- LaSn (P21/m): LAK density of states within about 0.4 eV of the Fermi level 0.679 states/eV per atom
- HfRuSb (#216): r2SCAN meta-GGA density of states within about 0.4 eV of the Fermi level 0.994 states/eV per atom
- BaMgGa3 (#22): OFR2 density of states within about 0.4 eV of the Fermi level 0.347 states/eV per atom
- TiFeCoSi (I-4m2): rVV10 density of states within about 0.4 eV of the Fermi level 0.528 states/eV per atom, spin polarisation near the Fermi level 72.77 %, largest spin moment on one atom 0.584 μB
- SnGe5P6 (#8), at 6 GPa: DFT-LDA density of states within about 0.4 eV of the Fermi level 0.116 states/eV per atom
- Ti3GaC (#63): r2SCAN+SOC density of states within about 0.4 eV of the Fermi level 0.615 states/eV per atom
- ordered GeS1.25Te0.75 (#156): HSE06 hybrid DFT density of states within about 0.4 eV of the Fermi level 0.330 states/eV per atom
- NiWSe4 (P2/c): DFT (PBEsol) density of states within about 0.4 eV of the Fermi level 0.626 states/eV per atom, shear modulus (Hill average) 35.55 GPa, Young's modulus (Hill average) 95.79 GPa, Poisson's ratio (Hill average) 0.347, longitudinal speed of sound in a polycrystal 4.258 km/s, transverse speed of sound in a polycrystal 2.061 km/s
- W2V3MoCr2 (I4mm): HSE06 hybrid DFT density of states within about 0.4 eV of the Fermi level 0.523 states/eV per atom, shear modulus (Hill average) 84.25 GPa, Young's modulus (Hill average) 228.7 GPa, highest zone-centre vibration of the computed cell 356.0 cm⁻¹, energy of mixing from WMo2Cr and WV2Cr in the P4mm structure -33.90 meV/atom, Poisson's ratio (Hill average) 0.357
- LuWO4 (P2/c), +2.4% biaxial strain in the (010) plane, other dimensions held: BEEF-vdW density of states within about 0.4 eV of the Fermi level 0.519 states/eV per atom, energy relative to the unstrained cell 13.52 meV/atom, mean in-plane stress, positive in tension 7.331 GPa
- ordered Mg1.5Zn0.5YSi2 (#69): DFT (PBEsol) density of states within about 0.4 eV of the Fermi level 0.325 states/eV per atom, shear modulus (Hill average) 44.82 GPa, Young's modulus (Hill average) 112.8 GPa, highest zone-centre vibration of the computed cell 478.3 cm⁻¹, Poisson's ratio (Hill average) 0.259, longitudinal speed of sound in a polycrystal 6.063 km/s
- YCdIn2 (C2/m): HSEsol+SOC density of states within about 0.4 eV of the Fermi level 0.298 states/eV per atom
- ordered VSi0.75Ge0.25 (#146): LAK density of states within about 0.4 eV of the Fermi level 0.516 states/eV per atom
- NbW3Mo6 (#38): r2SCAN meta-GGA density of states within about 0.4 eV of the Fermi level 0.485 states/eV per atom, highest zone-centre vibration of the computed cell 270.9 cm⁻¹
- CdRh2In (R-3m), on the lattice of MnRh2In: DFT (PBEsol) density of states within about 0.4 eV of the Fermi level 0.343 states/eV per atom, highest zone-centre vibration of the computed cell 228.9 cm⁻¹
- Co2RhNi3Mg6 (#71), +1% biaxial strain in the (001) plane: r2SCAN meta-GGA density of states within about 0.4 eV of the Fermi level 0.647 states/eV per atom, energy relative to the unstrained cell 1.894 meV/atom, mean in-plane stress, positive in tension 2.115 GPa
- SnSi3 (P3m1), on the lattice of GeSi3: DFT (PBEsol) density of states within about 0.4 eV of the Fermi level 0.130 states/eV per atom
- Sn4Ge2Si3C3 (#8): optPBE-vdW density of states within about 0.4 eV of the Fermi level 0.192 states/eV per atom, energy of mixing from Ge2SiC and Sn2SiC in the P3m1 structure 9.547 meV/atom
- copper monoxide (CuO) (#154): rVV10 density of states within about 0.4 eV of the Fermi level 0.731 states/eV per atom, highest zone-centre vibration of the computed cell 440.2 cm⁻¹
- Mn3CoNi2 (#123): HSE06 hybrid DFT density of states within about 0.4 eV of the Fermi level 0.308 states/eV per atom, spin polarisation near the Fermi level -29.14 %, largest spin moment on one atom 3.922 μB
- ordered WNbTe2.5Se1.5 (#6): BEEF-vdW density of states within about 0.4 eV of the Fermi level 0.501 states/eV per atom
- Sc6AlFeO2 (#225): HSE06 hybrid DFT density of states within about 0.4 eV of the Fermi level 0.389 states/eV per atom, spin polarisation near the Fermi level -29.56 %, largest spin moment on one atom 3.199 μB
- Mg3Mn2FePt6 (Cmmm): r2SCAN meta-GGA (remark: not the ground state) density of states within about 0.4 eV of the Fermi level 0.334 states/eV per atom, spin polarisation near the Fermi level -30.70 %, highest zone-centre vibration of the computed cell 317.5 cm⁻¹, largest spin moment on one atom 4.126 μB, energy of mixing from MgFePt2 and MgMnPt2 in the P4/mmm structure 2.664 meV/atom
- ordered PdSe0.75S1.25 (#156): mBEEF density of states within about 0.4 eV of the Fermi level 0.306 states/eV per atom
- MnIn (#123): r2SCAN meta-GGA density of states within about 0.4 eV of the Fermi level 0.601 states/eV per atom, spin polarisation near the Fermi level -42.72 %, highest zone-centre vibration of the computed cell 209.6 cm⁻¹, largest spin moment on one atom 3.975 μB
- AlGaNAs (#26): optB88-vdW density of states within about 0.4 eV of the Fermi level 0.033 states/eV per atom
- Mg4Au4Cd3Ga (#215): TM (remark: doubtful) density of states within about 0.4 eV of the Fermi level 0.435 states/eV per atom
- InGa2P2Sb (#8): r2SCAN+rVV10+SOC density of states within about 0.4 eV of the Fermi level 0.046 states/eV per atom
- Sc3In2Ga (#123): TM density of states within about 0.4 eV of the Fermi level 0.809 states/eV per atom
- GaAl2NAs2 (#8): HSE12 density of states within about 0.4 eV of the Fermi level 0.048 states/eV per atom
- Ti8LiPtCu2 (#12): r2SCAN meta-GGA density of states within about 0.4 eV of the Fermi level 0.711 states/eV per atom, highest zone-centre vibration of the computed cell 468.0 cm⁻¹, energy of mixing from Ti4LiCu and Ti4PtCu in the Cmmm structure -0.068 meV/atom
- Sc6As2PS3 (#12): TPSS density of states within about 0.4 eV of the Fermi level 0.392 states/eV per atom